Computed values

## rutile SnO2 (001) surface, 6.5 Å thick layer
DFT (r2SCAN) results
E_vac − E_CBM: 6.09 eV
experimental value: SnO2 (P42/mnm): electron affinity 4.8 eV

## ordered Si3.5Ge1.5C2 [No. 160]
PBE+D3(BJ) results
remark: doubtful: it includes the strain energy of another functional's geometry
formation enthalpy: 0.26 eV atom⁻¹

## CsCrP2Te7 [No. 5]
DFT-LDA results
largest local spin magnetic moment μ_spin: 2.770 Bohr magnetons

## orthorhombic MgGeN2 (100) surface [No. 33], 13.8 Å thick layer
PW91 results
E_vac − E_CBM: 3.18 eV

## SnPb3Se2Te2 (100) surface [No. 12], 14.4 Å thick layer
DFT (PBEsol) results
ionization potential (IP): 3.98 eV

## RuO2 [P42/mnm], Bi substituting for Ru, 25% Bi
DFT (r2SCAN) results
lattice parameter a: 4.630 Å
c lattice constant: 3.216 Å
atomic volume change ΔΩ/Ω_0: 10.21 %

## Ti2HfCN2 [No. 164]
DFT (PBEsol) results
lattice parameter a: 3.088 Å
c lattice constant: 7.462 Å

## CoNi [No. 166], neutral cobalt-on-nickel antisite (Co_{Ni}), Ni-rich environment, 32 atoms per supercell
MACE-MPA-0 (machine-learned potential) results
formation energy E_f: -0.07 eV